When a freestanding ZrO2 membrane with (001) faces and 6 cation layers, derived from the polar oIII polymorph (Pca2_1) (1×2 slab, polar direction c, coverage of 2 OH⁻ (positive face) and 2 H⁺ (negative face) per 53 Å² cell, 1 substitutional Sn per cell on the Zr sublattice in the negative face's first cation plane) is calculated with LDA on r2SCAN+rVV10 geometries (remark: not checked against measurements; sensitive to the arrangement of H), the change in the vacuum level difference across the slab relative to the undoped slab (positively polarised face minus negatively polarised face) is -0.01 eV.